DFT results

compound, space group, case, functional, ionisation energy [eV]
CuCo2As2O8, P-1, "(001) surface plane, 18.7 Å thick film", HSE06 hybrid DFT, 8.0
Cs2RbAsF6, Fm-3m, "(110) surface plane, 6.6 Å thick film", r2SCAN+rVV10, 5.2
CdZn3S4, R3m, "(11-20) surface plane, 5.8 Å thick film", r2SCAN meta-GGA, 6.3
CBiO3, -, sheet, r2SCAN meta-GGA, 5.6
AgGaOS, P2_1/c, "(110) surface plane, 9.2 Å thick film", revTPSS, 5.8
tristrontium aluminate (Sr3Al2O6), I4/mmm, "(101) surface plane, 7.4 Å thick film", HSE06 hybrid DFT, 5.5
Cd3SSeTe, Imm2, "(100) surface plane, 6.5 Å thick film", HSE06@PBE, 5.8
InGa2Te2Se, Cm, "sheet, 1 layer", r2SCAN meta-GGA, 5.3
InAl3BAs5, R3m, "(11-20) surface plane, 7.9 Å thick film", HISS, 5.8
Sb4S3Te3, P2/m, "atomically thin sheet, 1L", HSE06+D3(BJ), 5.2
CaPtH4, Immm, "(001) surface plane, 10.2 Å thick film", DFT-LDA, 6.3
CdHg2ZnS4, P3m1, "(11-20) surface plane, 10.1 Å thick film", HSE06 hybrid DFT, 6.3